Calculated properties

interstitial H in amorphous In-Ga-Zn-O with an In:Ga:Zn atomic ratio of 5:1:3, -1 charge, hydroxyl H on an O linked to Zn at 2.05 Å and In at 2.15, 2.21 Å, next O at 1.73 Å from H / r2SCAN meta-GGA (remark: a learned potential made the glass; this method's wavenumbers just missed their lab check) / harmonic ν(O-H): 3079 cm-1 / O-H bond length: 0.995 Å / H Bader charge: 0.59 e
interstitial H in amorphous In-Zn oxide (In:Zn = 2:1), charge -1, as a hydroxyl whose O is bonded to In at 2.14 Å, In at 2.17 Å, with the next O 1.9 Å from H / r2SCAN meta-GGA (remark: a learned potential made the glass; this method's wavenumbers just missed their lab check) / harmonic ν(O-H): 3509 cm-1 / O-H bond length: 0.976 Å / H Bader charge: 0.60 e